First-principles data

Task: estimate the r²SCAN+rVV10 result for the reaction O-V(NMe2)3* + H2O → O-V(NMe2)2(OH)* + HNMe2 (co-reactant's ligand exchange; following O-H* + V(NMe2)4 → O-V(NMe2)3* + HNMe2; the grafted V is bonded to one O of the surface) on α-cristobalite SiO2(101) with 4.9 single silanols per nm² (1.63 nm² cell) (remark: not checked against measurements; the reference surface isn't in its lowest form; the reference surface relaxed to a lower form).
Answer: adsorption energy before reaction (negative if bound) -0.62 eV, reaction energy (from the separated reactants to the separated products) -0.19 eV, reaction energy (from the separated reactants to the separated products, at the best site found) -0.40 eV, reaction energy (from the separated reactants to the adsorbed products, before desorption) -0.91 eV and desorption energy of the gaseous product 0.73 eV

Task: estimate the RPBE//r²SCAN+rVV10 result for the reaction SiF4(g) → SiF3* + F* (dissociative adsorption; SiF3 goes to the Ge rest atom and F to the Ge adatom) at an adatom and the nearest rest atom (bare Ge and bare Ge) on clean Ge(111)-(2×2) adatom reconstruction (1.66 nm² simulation cell) (remark: not checked against measurements).
Answer: adsorption energy before reaction (negative if bound) 0.13 eV and reaction energy (from the separated reactants to the product) 0.41 eV